{"formula": "ZrCl₄", "sg": "#13", "xc": "vdW-DF-cx", "energy of formation [eV/atom]": -2.12, "lab value": "formation enthalpy -982 kJ/mol (298 K)"}
{"formula": "ordered Ga₀.₅Al₀.₅As₀.₅P₀.₅", "sg": "#6", "case": "(3,3) superlattice", "xc": "GFN1-xTB (tight binding)", "volume [Å³/atom]": 22.2}
{"formula": "BiSbTe₃", "case": "two-dimensional (2D) nanosheet, 180°-twisted bilayer, Te-on-Te stacking", "xc": "PET-MAD-S 1.6+D3(BJ) (machine-learned potential)", "binding energy of the two layers [J/m²]": 0.178}
{"formula": "In₃GaAl₂Sb₃As₃", "sg": "#6", "case": "(2,2) superlattice", "xc": "PBEsol", "energy of formation [eV/atom]": -0.15}
{"formula": "Ga₃Sb₂As", "sg": "#115", "xc": "PET-OMat-S (machine-learned potential)", "volume [Å³/atom]": 27.9}
{"formula": "ordered Mo₀.₅W₀.₅Re₃", "sg": "#187", "case": "(2,2) superlattice", "xc": "PBEsol", "volume [Å³/atom]": 14.8}
{"formula": "Pb2CSn", "sg": "P3m1", "xc": "PBE", "energy of formation [eV/atom]": 0.76}
{"formula": "Sc2ZrAs2SeS", "sg": "Pmm2", "case": "2 + 2 superlattice", "xc": "PBEsol", "mean distance from Se to its 4 nearest neighbours [Å]": 2.676}
{"formula": "In₂Al₂P₂BiSb", "sg": "#7", "case": "(2,2) superlattice", "xc": "PBE", "density [g/cm³]": 5.154, "mean distance to the nearest neighbour [Å]": 2.581, "lattice constant a [Å]": 7.282, "lattice constant b [Å]": 8.349, "lattice constant c [Å]": 7.167, "β of the conventional cell [°]": 90.79}
{"formula": "MoTe₂", "case": "two-dimensional (2D) nanosheet, two stacked monolayers, same orientation, tellurium over hollow sites", "xc": "HSE06@PBE", "theoretical smallest direct gap [eV]": 1.587}
{"formula": "SnS₂", "case": "two-dimensional (2D) nanosheet", "xc": "HSE06+D3(BJ)", "ionization energy [eV]": 7.35}
{"formula": "Co₂NiCu", "sg": "#10", "xc": "LDA", "remark": "doubtful: it includes the strain energy of another functional's geometry", "energy of formation [eV/atom]": 0.10}
{"formula": "BN", "case": "two-dimensional (2D) nanosheet, bilayer, one layer rotated by 180°, N at the hollow site", "xc": "non-SCC DFTB+LJ (tight binding)", "theoretical smallest direct gap [eV]": 3.695}
{"formula": "zinc blende AlP", "xc": "PBEsol", "volume [Å³/atom]": 20.5}
{"formula": "KLaTiRuO₆", "sg": "#99", "case": "(1,1) superlattice", "xc": "PBEsol", "volume [Å³/atom]": 11.8}
{"formula": "ZrAlFe₄", "sg": "#216", "case": "(1,1) superlattice", "xc": "PBEsol", "energy of formation [eV/atom]": -0.34}
{"formula": "TaS₂", "case": "two-dimensional (2D) nanosheet", "xc": "LDA", "density of states within about 0.2 eV of the Fermi level [states/eV per atom]": 0.756}
{"formula": "FeCuNi₂", "sg": "#10", "xc": "PBE", "density of states within about 0.4 eV of the Fermi level [states/eV per atom]": 1.022, "spin polarisation near the Fermi level [%]": -60.47, "largest spin moment on one atom [μB]": 2.753}
{"formula": "NbTiN₂", "sg": "#164", "xc": "PW91", "density of states within about 0.4 eV of the Fermi level [states/eV per atom]": 0.623}
{"formula": "ordered Cd₀.₅Zn₀.₂₅Hg₀.₂₅S₀.₅Se₀.₅", "sg": "#160", "case": "(2,2) superlattice", "xc": "PET-OMAD-S (machine-learned potential)", "volume [Å³/atom]": 25.1}
{"formula": "AgAu", "sg": "P4/mmm", "case": "1 + 1 superlattice", "xc": "WC", "remark": "doubtful: the k-mesh, or the interpolation on it, may be too coarse", "density of states within about 0.4 eV of the Fermi level [states/eV per atom]": 0.266}
{"formula": "PdPtNi2Zn4", "sg": "Pmmm", "case": "2 + 2 superlattice", "xc": "r2SCAN", "volume [Å³/atom]": 12.8}
{"formula": "Ta2NbVC2", "sg": "P3m1", "case": "1 + 1 superlattice", "xc": "SevenNet-0 (machine-learned potential)", "shear modulus (Hill average) [GPa]": 66.60, "Young's modulus (Hill average) [GPa]": 179.6, "elastic constant C11 [GPa]": 305.2, "elastic constant C12 [GPa]": 132.1, "elastic constant C13 [GPa]": 148.6, "elastic constant C33 [GPa]": 310.6}
{"formula": "SbGaSe2S", "case": "sheet, two layers, parallel, Se over S", "xc": "PBE+D3", "theoretical band gap [eV]": 0.49}
{"formula": "SrCaNCl", "sg": "#160", "xc": "PBE+D3(BJ)", "mean electron mass [m_e]": 0.64}
{"formula": "wurtzite GaP", "sg": "P63mc", "xc": "LDA", "mean electron mass [m_e]": 0.17, "lab value": "GaP (F-43m): electron mass 0.35 m_e (298 K)"}
{"formula": "WSeS", "sg": "#156", "case": "(3,3) superlattice", "xc": "PBE+D3(BJ)", "density [g/cm³]": 8.784, "mean distance to the nearest neighbour [Å]": 2.466, "lattice constant a [Å]": 3.219, "lattice constant c [Å]": 18.64, "mean distance from S to its 3 nearest neighbours [Å]": 2.418, "mean distance from Se to its 3 nearest neighbours [Å]": 2.527}
{"formula": "V₃Ni", "sg": "#223", "xc": "PBEsol", "lattice constant a [Å]": 4.621, "density [g/cm³]": 7.119, "mean distance to the nearest neighbour [Å]": 2.379, "mean distance from Ni to its 12 nearest neighbours [Å]": 2.583, "lab value": "a = 4.71 Å (A15)"}
{"formula": "Si", "case": "sheet, two layers, parallel, Si over a hollow", "xc": "HSE06", "work function [eV]": 4.99}
{"formula": "Sb₂SeTe₂", "case": "two-dimensional (2D) nanosheet, bilayer, 180° twist, Te on top of Sb", "xc": "PBE+D3", "remark": "doubtful", "electron affinity [eV]": 4.88}
{"formula": "ordered In₀.₅Al₀.₅S₀.₂₅Se₀.₇₅", "sg": "#156", "xc": "PET-OMat-S+D3(BJ) (machine-learned potential)", "elastic constant C44 [GPa]": 10.04, "highest zone-centre vibration of the computed cell [cm⁻¹]": 374.9}
{"formula": "CoNiSi₂Ge₂", "sg": "#166", "case": "(2,2) superlattice", "xc": "PBEsol", "density of states within about 0.4 eV of the Fermi level [states/eV per atom]": 0.251}